Simulation summary

Within DFT-PBEsol, the band of the symmetric Ga-O stretch of OH bonded to Ga (mixed with the Ga-O stretch of O bonded to Ga and Si; one mode per cell) at the reacting site before the step Ga-O-H* + HfCl4 → Ga-O-HfCl3* + HCl (earlier: GaMe3 binds at O-H and loses Me as CH4, then H2O replaces the grafted group's Me with OH, releasing CH4 (twice)) on α-cristobalite SiO2(101) with 4.9 single silanols per nm² (1.6 nm² cell) (remark: another conformer than in r2SCAN+rVV10) is found to have a mean length of the stretching bonds of 1.817 Å.
Within HSE06 on r2SCAN geometries, an O atom (bonded to 1 In and 2 Zn; 3.50 Å from the defect) at an O vacancy (charge 0; the missing O was bonded to 3 In and 1 Ga; nearest metals In at 1.9 Å, In at 2.1 Å, In at 2.3 Å, Ga at 2.9 Å and Zn at 3.3 Å) in non-crystalline In–Ga–Zn oxide with [In]:[Ga]:[Zn] = 3:1:2 (remark: such values missed their lab check; a learned potential made the glass) is found to have a quadrupole coupling C_Q of ¹⁷O of 4.53 MHz.
Be on the Al site (Be_Al) in cubic Sc-Al compound ScAl in Pm-3m, #221 was studied in RPBE on r2SCAN geometries (remark: not checked against measurements), where its solution energy (against bulk Be and bulk Al) equals 0.73 eV.
cubic zinc-blende GaN with 25% of the cations substituted by Be and 25% by Sn (relaxed lattice parameters and positions (zero stress), one Ga24Be12Sn12N48 SQS, no configurational averaging) was studied in DFT-PBEsol (remark: not checked against measurements), where its energy relative to the wurtzite phase equals 12.1 meV per formula unit.
the reaction MoHCp(CO)3* → MoHCp(CO)2* + CO* on Mo(110) precovered with 9.1 NH per nm² (1.75 nm² cell) was studied in RPBE//rev-vdW-DF2 (remark: an adsorbed state may be short-lived; it may split as it lands; the layer has a lower arrangement that the search missed), where its activation barrier from the adsorbed reactant equals 0.16 eV.
An F atom (in F5W; bonded to W, and to Hf of the surface) of reacted WF6 (split into F5H2NW (with NH2 from the slab, on Hf and O) and F (on Hf)) on aminated m-HfO2(001) with 3.8 bridging NH2/nm² and 3.8 bridging OH/nm² (surface coverage 0.95 nm⁻²) was studied in r2SCAN on r2SCAN+rVV10 geometries (remark: the surface is metastable, as it has a lower form; other products may be lower), where its Bader charge of F (ground state) equals -0.71 e, its Bader charge of F (with the core hole, counting its charge) equals -0.02 e and its adsorbate's gain of Bader electrons with the core hole (which overstates the charge transfer) equals 0.32.
Within DFT (r2SCAN), substitutional C on an O site with added F near the amorphous SiO2/amorphous InGaZnO4 interface (distance from interface 1 into the amorphous InGaZnO4: 1.7 Å) (remark: one site in one model; one charge is only metastable; the glass itself may hold the carrier; the passivant doesn't stay bonded at the defect; includes a wider rearrangement of the stack; an unsure charge correction; the same calculation in HSE06 missed its lab check) is found to have a transition level above valence band of amorphous InGaZnO4 (+5/+3) of 1.79 eV and a transition level above valence band of amorphous InGaZnO4 (+3/-1) of 2.02 eV.
Within optB88-vdW//rev-vdW-DF2, the reaction Al(CH3CH(CH2)CH3)I2* → Al(CH3CH(CH2)CH3)I* + I* on Al/Cu-terminated η2-CuAl(001) (axes b < c < a) (remark: the same calculation in rev-vdW-DF2 missed its lab check; no saddle was found on the path) is found to have an energy of the proposed path's top above the adsorbed reactant of 0.37 eV and an energy of the proposed path's top relative to the gas-phase reactant of -2.23 eV.
Within transition-state theory with Eckart tunneling on r2SCAN-D4//ωB97X-D3(BJ), the gas-phase protonolysis of CpRu(CO)2Et by PH3, giving Ru(C2H5)(PH2)(CO)2 and CpH (remark: the same calculation in ωB97M-V missed its lab check on rates) is found to have a log10 of the rate constant in cm³ molecule⁻¹ s⁻¹ (100 °C, high-pressure limit) of -29.9, a log10 of the rate constant in cm³ molecule⁻¹ s⁻¹ (200 °C, high-pressure limit) of -26.2, a log10 of the rate constant in cm³ molecule⁻¹ s⁻¹ (300 °C, high-pressure limit) of -24.0 and a log10 of the rate constant in cm³ molecule⁻¹ s⁻¹ (400 °C, high-pressure limit) of -22.4.
Br on the O site (Br_O) in rhombohedral ZnInGaO4 (indium gallium zinc oxide) in R3m, #160 (ordered cell, site: O (nearest neighbors 1 Ga, 3 Zn), charge state: +1, defect conc.: 1e20 cm^-3, carrier scattering excluded) was studied in HSE06 (partly with r2SCAN force constants) + T-matrix and Boltzmann transport (remark: the same calculation in r2SCAN missed its lab check on dopants that give free carriers; the defect's scattering is probably a little low; the real, disordered material conducts heat much less well), where its mean phonon-defect scattering rate (0.5 THz) equals 0.011 ns⁻¹, its mean phonon-defect scattering rate (1 THz) equals 0.27 ns⁻¹, its mean phonon-defect scattering rate (1.5 THz) equals 3.7 ns⁻¹, its mean phonon-defect scattering rate (2 THz) equals 96 ns⁻¹, its mean phonon-defect scattering rate (3 THz) equals 59 ns⁻¹ and its mean phonon-defect scattering rate (4 THz) equals 83 ns⁻¹.
the second intermediate in the aqueous cleavage of the Ge-Ge bond of Ge(GeH3)(OH)2-GeH3 (a cluster model of germanium) by F⁻ (4 further explicit waters, etchant at 1 mol/L, associative path; at this point: with the bond broken and a new group on the center) was studied in B3LYP-D4/C-PCM, where its Ge-Ge distance (bond to the leaving group) equals 4.127 Å, its Ge-F distance (new bond) equals 1.794 Å and its angle between the new bond and the bond to the leaving group equals 148 degrees.
Within ωB97M-V//r2SCAN+rVV10, Ta(NMe2)5 adsorbed on a free monolayer of WS2 (not dissociated, surface concentration 0.72E14 cm-2) (remark: not checked against measurements) is found to have an adsorption energy (negative if bound) of -0.96 eV.
Within RPBE//rev-vdW-DF2, the reaction Zr(CH3O)(MeCp)2(CH2)* → Zr(CH3O)(MeCp)2* + CH2* on Si-terminated ZrSi2(021) (axes c < a < b) (remark: this method puts whole depositions too far uphill) is found to have a reaction energy (each species adsorbed separately) of 0.36 eV.
Within HSE06 on r2SCAN geometries, an O atom (bonded to 2 In and 2 Zn; 3.88 Å from the defect) at interstitial H (charge +1; as a hydroxyl; nearest metals Zn at 2.5 Å, Zn at 2.5 Å, In at 2.7 Å, In at 2.7 Å and In at 2.7 Å) in amorphous In-Ga-Zn oxide (In:Ga:Zn = 1:1:2) (remark: such values missed their lab check; a learned potential made the glass; includes a lasting rearrangement of the glass; the sign means little, as η is near 1) is found to have a quadrupole coupling C_Q of ¹⁷O of 1.32 MHz.
Within rev-vdW-DF2, an ordered monolayer of the thiol C6H6S (R-SH → RS* + H*, R = phenyl, H* on a surface anion) on bare tetragonal SrTiO3(001), TiO2-ended (remark: this kind of calculation missed its lab check; at one density or more, not every molecule is bonded to the surface; at one density or more, protons moved, so the layer isn't quite the equation's product) is found to have a packing density with the lowest energy per molecule (out of 2.2, 3.3 and 4.95) of 2.20 molecules/nm².
Within hybrid DFT (HSE06), the F–B complex (F_N–B_Ga) in GaN (gallium nitride) (charge +1, spin 1/2, about C1 symmetry, nucleus: B with 3 N at 1.53 Å, part of the defect, 3.71 Å from the atom with the most spin) (remark: this charge is never the stable one; in a test radical the isotropic part was over 25% off the all-electron value) is found to have an isotropic ¹¹B hyperfine coupling a of -0.47 MHz and an axial ¹¹B hyperfine coupling b (A∥ = a + 2b) of 0.54 MHz.
Within TASK on r2SCAN+rVV10 geometries, 2H-phase WSe2 (P63/mmc) with 1.56% Cl-for-Se substitution (dopant concentration 5.0×10²⁰ cm⁻³) (layered bulk crystal, periodic neutral dopants, pristine r2SCAN+rVV10 cell, no SOC) (remark: not checked against measurements; its carriers are neither clearly free nor bound) is found to have a shift on doping of the lowest level into which the conduction band edge splits (majority spin) of -0.160 eV, a spectral weight of the lowest level into which the conduction band edge splits (majority spin) of 24 %, a shift on doping of the second-lowest level into which the conduction band edge splits (majority spin) of -0.048 eV and a spectral weight of the second-lowest level into which the conduction band edge splits (majority spin) of 56 %.
Within r2SCAN ΔSCF on r2SCAN+rVV10 geometries, a C atom (bonded to O and Co, and to O of the surface) of intact adsorbed CoCp(CO)2 on pristine (-111) facet of m-ZrO2 (surface coverage 0.75 nm⁻²) (remark: its lab check passed, but had no case like this; less sure, as electrons probably drifted into a level that the hole pulls down) is found to have a core-level C 1s binding energy (from the vacuum level of the adsorbate-free surface, calibrated to one measured line) of 291.93 eV.
Within hybrid DFT (HSE06), the vacancy–N complex (V_O–N_O) in cubic yttrium oxide (charge 0, spin 1/2, about C1 symmetry, nucleus: Y with 4 O at 2.20 to 2.34 Å and 1 N at 2.25 Å, 4.25 Å from the atom with the most spin) (remark: hardly checked against measurements for such a metal; the orbital term is left out, and may be large; the isotropic part lacks core polarization) is found to have an isotropic ⁸⁹Y hyperfine coupling a of -35.9 MHz and an axial ⁸⁹Y hyperfine coupling b (A∥ = a + 2b) of -3.36 MHz.
Within rev-vdW-DF2, the reaction SiHCl3* → SiCl3* + H* on Si-terminated PtSi(011) (axes b < a < c) precovered with 3.8 CH2CHCH2 per nm² (slab cell with a surface area of 1.58 nm²) (remark: this method missed its lab check on clean surfaces' barriers; the barrier may be too high, as the path starts above the reactants' lowest state; it binds differently on the clean surface) is found to have an energy of the transition state less that on the clean surface, both relative to the gas of 0.61 eV.
a near-interfacial O_i defect in the a-Al2O3/single-layer MoS2 heterostructure (0.4 Å into the monolayer MoS2 from interface 1, bonded to 1 S at charge 0, bonded to 2 Al + 1 H at charge -2, Fermi level at the VBM of monolayer MoS2, against O2 molecules) was studied in r2SCAN+rVV10 (remark: one site in one model; includes a wider rearrangement of the stack; the defect moves or rebonds away from this site; not converged with the cell's size; not checked against measurements), where its formation energy (charge 0) equals -0.50 eV.
layered hexagonal AlN alloyed with In and La (8.33% and 8.33% of the cation sublattice, respectively), flat layers imposed (relaxed lattice parameters and positions (zero stress), one Al40In4La4N48 SQS, no configurational averaging) was studied in DFT (r2SCAN) (remark: not checked against measurements), where its energy relative to the wurtzite phase equals 318.3 meV per formula unit.
Within HSE06 on r2SCAN geometries, germanium-doped InSb (F-43m) with a dopant concentration of 4.5×10²⁰ atoms/cm³ (3.12% of the indium replaced) (ordered neutral dopants, r2SCAN+rVV10 lattice parameters of the pristine host, spin-orbit coupling neglected) (remark: not checked against measurements; the sampled k-points may miss some valleys) is found to have a Fermi level above the conduction band edge (undoped host with as many electrons in jellium) of 0.973 eV.
cubic VC (vanadium carbide) in Fm-3m, #225 (stretched along [100], otherwise unconstrained) was studied in RPBE (remark: past the first instability in r2SCAN), where its true tensile stress (at 20% tensile strain) equals 34.5 GPa and its true tensile stress (at 22.5% tensile strain) equals 33.4 GPa.